First-principles data

With HSE06, we obtain for an oxygen interstitial in monoclinic HfO₂ (space group P2₁/c, no. 14) (charge +1, spin 1/2, about C1 symmetry, nucleus: Hf with 7 O at 2.05 to 2.26 Å, 3.22 Å from the atom with the most spin) (remark: the isotropic part lacks core polarization) a Hf-177 isotropic HFCC of -5.72 MHz and a dipolar ¹⁷⁷Hf hyperfine coupling constant T (A∥ = a_iso + 2T) of 0.38 MHz.